{"compound": "K2NaP", "space_group": "R3m", "system": "temperature: 300", "method": "Boltzmann equation in PET-MAD, on a structure that the potential relaxed and DFT didn't", "proportion of lattice thermal conductivity due to interband phonon tunnelling at 300 K (Boltzmann transport, machine-learned interatomic potential) [%]": 18.75, "MLIP-BTE ratio of four-phonon to total scattering for heat-conducting modes at T = 300 K [%]": 14.0, "mean free path above which phonons carry half of the heat at 300 K (Boltzmann transport, machine-learned potential) [nm]": 6.7, "BTE-calculated a-axis lattice thermal conductivity κL at T = 300 K using a machine learning potential (MLP) [W m⁻¹ K⁻¹]": 1.13, "κ_lat along the b axis at 300 K from the phonon Boltzmann equation with a machine-learned potential [W m⁻¹ K⁻¹]": 1.13, "MLIP-based BTE lattice thermal conductivity along c at 300 K [W m⁻¹ K⁻¹]": 0.58}
{"compound": "LaAlTeO6", "space_group": "P312, #149", "system": "temperature: 300", "method": "Boltzmann equation in PET-MAD, on a structure that the potential relaxed and DFT didn't", "proportion of lattice thermal conductivity due to interband phonon tunnelling at 300 K (Boltzmann transport, machine-learned interatomic potential) [%]": 2.38, "MLIP-BTE ratio of four-phonon to total scattering for heat-conducting modes at T = 300 K [%]": 4.0, "mean free path above which phonons carry half of the heat at 300 K (Boltzmann transport, machine-learned potential) [nm]": 32.1, "BTE-calculated a-axis lattice thermal conductivity κL at T = 300 K using a machine learning potential (MLP) [W m⁻¹ K⁻¹]": 8.63, "κ_lat along the b axis at 300 K from the phonon Boltzmann equation with a machine-learned potential [W m⁻¹ K⁻¹]": 8.63, "MLIP-based BTE lattice thermal conductivity along c at 300 K [W m⁻¹ K⁻¹]": 8.00}